Computed values

Compound; Symmetry; Functional; Remark; ω_max(Γ) [cm-1]
LaCuAsI; P-3m1; r2SCAN meta-GGA; without LO-TO splitting; 210